crystal & space group & case & method & remark & result \\
\hline
lacunar spinel AlMo₄S₈ & F-43m & (001) biaxial strain, ε_∥ = +1.5%, ε_⊥ = 0 & GGA-PBEsol & doubtful: the average over energy may be far from the value at the Fermi level itself, and can even change the other way & density of states N(E) averaged over approximately E_F ± 0.4 eV 0.369 states/eV per atom; electron spin polarization in an energy window around E_F -15.90 % \\
As₂Ge₄Nb₃Sb₂Ta & I4mm & - & GGA-PBEsol & - & density of states N(E) averaged over approximately E_F ± 0.4 eV 0.275 states/eV per atom \\